First-principles data

Be5O2N2 (space group P-4m2) was studied in DFT-PBE, where its volume equals 7.0 Å³/atom.